2-atom Mo cluster on TiN(111), with a full layer of O in the places of the next N, and H on one O in three, unreacted adsorbed state
functional: PBEsol
remark: the same calculation in r2SCAN+rVV10 missed its lab check; an idealized termination
energy of the heaped or upright form less the flat-lying form: 0.43 eV

Cu_3 cluster on α-cristobalite SiO2(101) with 4.9 single silanols per nm², unreacted adsorbed state
functional: rev-vdW-DF2
remark: the same calculation in r2SCAN+rVV10 missed its lab check; may include a change of the surface itself
energy of the heaped or upright form less the flat-lying form: 0.16 eV

In cluster of 5 atoms on the hydroxylated α-Al2O3(0001) surface, with 15.3 bridging OH per nm², unreacted adsorbed state
functional: r2SCAN+rVV10
remark: this method missed its lab check; the flat form isn't level
energy of the heaped or upright form less the flat-lying form: -0.14 eV

cluster of 2 W atoms on Si(111) with each top Si atom bonded to one CH3, unreacted adsorbed state
functional: PBEsol
remark: the same calculation in r2SCAN+rVV10 missed its lab check
energy of the heaped or upright form less the flat-lying form: -0.34 eV

6-atom Mo cluster on bare Si0.5Ge0.5(100), with buckled dimers (p(2×2)), unreacted adsorbed state
functional: PBEsol
remark: the same calculation in r2SCAN+rVV10 missed its lab check; may include a change of the surface itself; an atom lies within the surface; a larger cell may hold a lower, longer shape; rests on an intact structure that is metastable against reacting with the surface; the flat form isn't level
energy of the heaped or upright form less the flat-lying form: -2.01 eV

a 4-atom Ta cluster on monolayer 1T-HfS2, unreacted with the surface
functional: r2SCAN+rVV10
remark: this method missed its lab check; rests on an intact structure that is metastable against reacting with the surface; the flat form isn't level
energy of the heaped or upright form less the flat-lying form: -0.42 eV

platinum cluster (n = 2) on a monolayer WSe2 support, unreacted adsorbed state
functional: PBEsol
remark: the same calculation in r2SCAN+rVV10 missed its lab check; the flat form isn't level
energy of the heaped or upright form less the flat-lying form: 0.33 eV

adsorbed gold cluster of 3 atoms on clean TiC(100), unreacted adsorbed state
functional: PBEsol
remark: the same calculation in r2SCAN+rVV10 missed its lab check
energy of the heaped or upright form less the flat-lying form: -0.40 eV

adsorbed antimony cluster of 3 atoms on clean GaN(10-10), unreacted adsorbed state
functional: PBEsol
remark: the same calculation in r2SCAN+rVV10 missed its lab check
energy of the heaped or upright form less the flat-lying form: 1.32 eV

a 6-atom Cu cluster on Mo(110), unreacted with the surface
functional: r2SCAN+rVV10
remark: this method missed its lab check
energy of the heaped or upright form less the flat-lying form: 1.05 eV

5-atom Ru cluster on the β-Si3N4(10-10) surface with NH2 and NH groups at 4.5 and 4.5 per nm², respectively, unreacted adsorbed state
functional: r2SCAN+rVV10
remark: this method missed its lab check; may include a change of the surface itself; an atom lies within the surface; a lower flat form between the capping groups may have been missed; rests on an intact structure that is metastable against reacting with the surface; the flat form isn't level
energy of the heaped or upright form less the flat-lying form: -3.29 eV

adsorbed molybdenum cluster of 6 atoms on clean MgO(100), unreacted adsorbed state
functional: HSE06+D3(BJ)//r2SCAN+rVV10
remark: the same calculation in r2SCAN+rVV10 missed its lab check; the program warned about an electronic state; the flat form isn't level
energy of the heaped or upright form less the flat-lying form: -0.69 eV

W5 on S-deficient monolayer MoS2 (freestanding, one S vacancy per 16 top S sites), unreacted adsorbed state
functional: PBEsol
remark: the same calculation in r2SCAN+rVV10 missed its lab check; rests on an intact structure that is metastable against reacting with the surface; the flat form isn't level
energy of the heaped or upright form less the flat-lying form: -2.49 eV

3-atom Cu cluster on Ru(0001), with a full layer of H in fcc hollows, unreacted adsorbed state
functional: RPBE
remark: the same calculation in r2SCAN+rVV10 missed its lab check
energy of the heaped or upright form less the flat-lying form: 0.37 eV

4-atom Ru cluster on single-layer hexagonal BN, unreacted adsorbed state
functional: PBEsol
remark: the same calculation in r2SCAN+rVV10 missed its lab check
energy of the heaped or upright form less the flat-lying form: -0.29 eV

homoepitaxial Cu cluster of 4 atoms on Cu(111), unreacted adsorbed state
functional: PBEsol
remark: the same calculation in r2SCAN+rVV10 missed its lab check
energy of the heaped or upright form less the flat-lying form: 0.72 eV